PbGe3Te4 in R3m, No. 160 / DFT (PBEsol) / cell volume per atom: 28.7 Å3/atom
In2GaPAs2 in Pm, No. 6 / PET-OMAD-S (machine-learned potential) / lowest optical phonon frequency at Γ (imaginary shown as negative): 39.17 cm⁻¹
BiSbOS2 in P4/nmm, No. 129 / rev-vdW-DF2 / formation energy: -0.79 eV/atom
Hf4Pt4AlInSb2 in I-4 / hybrid DFT (HSE06) / calculated band gap Eg: 1.31 eV